Relaxed structures from a DFT study of a free-standing 0.68 nm thick (112) film of NbAs (I41md); 6 atomic layers, unlike faces with the top one Nb-terminated, with 3.2 F atoms/nm² adsorbed in an ordered layer on the top face

They can include metastable forms, forms that only their symmetry keeps from distorting, and reference structures, such as a clean host or a free molecule. Many lattices were held, and may come from another functional.

A film (6 As, 1 F and 6 Nb atoms), relaxed in PBEsol:
13
Lattice="4.9062 0 0 0 6.3826 0 0 0 19.9" pbc="T T F"
As 2.538 5.206 7.402
As 3.886 2.009 7.451
Nb 0.125 4.283 7.903
Nb 1.433 1.118 7.966
As 0.064 6.136 9.626
As 1.318 2.956 9.725
Nb 2.511 5.272 10.095
Nb 3.794 2.063 10.175
As 3.779 3.99 12.048
As 2.491 0.714 12.123
Nb 0.068 6.281 12.09
Nb 1.323 3.057 12.362
F 1.158 3.213 14.256

A film (6 As, 1 F and 6 Nb atoms), relaxed in PBEsol:
13
Lattice="4.9062 0 0 0 6.3826 0 0 0 19.9" pbc="T T F"
As 3.717 2.183 7.459
As 2.401 5.378 7.457
Nb 1.24 1.272 7.98
Nb 4.872 4.457 7.992
As 4.905 6.302 9.747
As 1.23 3.109 9.751
Nb 3.684 2.22 10.145
Nb 2.457 5.395 10.136
As 2.469 0.827 12.05
As 3.603 4.078 12.188
Nb 0.004 0.017 12.275
Nb 1.1 3.018 12.27
F 0.164 1.661 13.646

A film (6 As, 1 F and 6 Nb atoms), relaxed in r2SCAN:
13
Lattice="4.9062 0 0 0 6.3826 0 0 0 19.9" pbc="T T F"
As 3.655 2.233 7.375
As 2.289 5.415 7.368
Nb 1.165 1.306 7.939
Nb 4.788 4.507 7.921
As 1.124 3.156 9.705
As 4.804 6.344 9.71
Nb 3.57 2.243 10.086
Nb 2.35 5.453 10.087
As 3.558 4.061 12.013
As 2.44 0.926 12.19
Nb 0.037 6.253 12.247
Nb 1.119 3.24 12.252
F 0.946 4.883 13.648

A film (6 As, 1 F and 6 Nb atoms, net moment 2.9 μB), relaxed in r2SCAN:
13
Lattice="4.9062 0 0 0 6.3826 0 0 0 19.9" pbc="T T F"
As 3.711 2.183 7.34
As 2.246 5.372 7.351
Nb 1.231 1.305 7.94
Nb 4.729 4.501 7.938
As 1.124 3.18 9.723
As 4.814 6.378 9.72
Nb 3.562 2.267 10.08
Nb 2.364 5.476 10.097
As 3.554 4.054 12.05
As 2.433 0.926 12.185
Nb 0 6.264 12.24
Nb 1.123 3.229 12.251
F 0.956 4.886 13.625

A film (6 As, 1 F and 6 Nb atoms), relaxed in r2SCAN:
13
Lattice="4.9062 0 0 0 6.3826 0 0 0 19.9" pbc="T T F"
As 3.558 2.137 7.287
As 2.156 5.316 7.338
Nb 1.044 1.21 7.818
Nb 4.622 4.431 7.894
As 1.095 3.064 9.556
As 4.75 6.272 9.661
Nb 3.554 2.201 10.024
Nb 2.274 5.367 10.109
As 2.29 0.915 12.003
Nb 1.084 3.206 12.031
As 3.564 4.022 12.112
Nb 4.738 6.368 12.321
F 4.887 0.194 14.219

A film (6 As, 1 F and 6 Nb atoms, net moment 3 μB), relaxed in r2SCAN:
13
Lattice="4.9062 0 0 0 6.3826 0 0 0 19.9" pbc="T T F"
As 3.605 2.104 7.287
As 2.153 5.309 7.294
Nb 1.118 1.225 7.864
Nb 4.631 4.429 7.857
As 1.08 3.116 9.592
As 4.735 6.291 9.651
Nb 3.524 2.208 10.035
Nb 2.275 5.418 10.073
As 2.294 0.893 12.029
Nb 1.042 3.181 12.07
As 3.516 4.029 12.1
Nb 4.747 6.341 12.311
F 4.896 0.16 14.209
